{"formula": "reduced-density amorphous InGaZnO4 (ρ = 5.53 g cm⁻³)", "case": "Ga atom (bonded to 4 O; 3.91 Å from the defect) at an O vacancy (charge +2; the missing O was bonded to 2 In and 1 Ga; nearest metals In at 2.1 Å, In at 2.5 Å, Ga at 2.6 Å, Ga at 3.2 Å and Zn at 3.6 Å)", "xc": "LAK on r2SCAN geometries", "remark": "such values missed their lab check; a learned potential made the glass; includes a lasting rearrangement of the glass", "C_Q(⁷¹Ga) [MHz]": -24.5}
{"formula": "amorphous-phase Ga2O3", "case": "Ga atom (with a share of the trapped electrons; neighbours O at 1.90, 1.92 and 1.95 Å; nearest metal Ga at 2.51 Å; 1.22 Å from the defect) at an O vacancy (charge 0; the missing O was bonded to 3 Ga; nearest metals Ga at 1.2 Å, Ga at 1.9 Å, Ga at 2.5 Å, Ga at 3.3 Å and Ga at 3.4 Å)", "xc": "LAK on r2SCAN geometries", "remark": "such values missed their lab check; a learned potential made the glass; includes a lasting rearrangement of the glass", "C_Q(⁷¹Ga) [MHz]": -20.8, "asymmetry parameter of the nuclear quadrupole interaction": 0.65}